Calculated properties

According to SCAN, a freestanding sheet of ordered HfS₁.₅Se₀.₅ has an ionization potential of 6.36 eV.

Experiment gives Si0.8Ge0.2 (alloy, amorphous) an optical gap of 1.62 eV (film, hydrogenated (a-Si1-xGex:H), glow discharge). At the HSE06 hybrid DFT level, GeSi4 [Cm] shows a computed largest E_g near the Fermi energy of 1.167 eV and a computed E_gap (HOMO-LUMO) of 1.167 eV.

According to GGA-PBE, Cl substituting for Se in GeSe2 [I-42d] (1 in 16) has a unit cell dimension a of 6.078 Å, a unit cell dimension c of 9.807 Å, an avg. dopant–NN distance (2 neighbors) of 2.449 Å and a relative change in volume per atom of 2.429 %.

According to GGA-PBE, the (100) surface plane of zirconium cobalt hydride (ZrCoH₃) [#63] (3.5 Å thick film) has a mean density of states in a window of roughly ±0.2 eV centred on E_F of 0.381 states/eV per atom, a spin polarization near E_F of -6.52 % and a largest local magnetic moment (spin contribution) of 1.161 μ_B.